First-principles data

Crystal & Symmetry & Case & Method & Remark & Energy of formation [eV/atom] & measured \\
\hline
iron antimonide (FeSb) & P6$_3$/mmc, no. 194 & FM spin arrangement & LAK & doubtful: it includes the strain energy of another functional's geometry & 0.46 & FeSb (P63/mmc): formation enthalpy = -10 kJ/mol \\
Zr2O3S & Pmm2 & - & SevenNet-0+D3(BJ) (machine-learned potential) & doubtful: it relaxed to a cell whose proportions differ from the given one's by over 8% & -2.83 & - \\
Au-Sn compound AuSn$_3$ & Fm-3m, no. 225 & - & r2SCAN & doubtful: it includes the strain energy of another functional's geometry & 0.21 & - \\
Co-Ag-Al compound CoAgAl$_2$ & P4/mmm, no. 123 & - & r2SCAN & - & -0.31 & - \\